Q: What does PET-OMAD-S (machine-learned potential) give for Al4P2BiSb (No. 25)?
A: The bulk modulus B_0 is 62 GPa.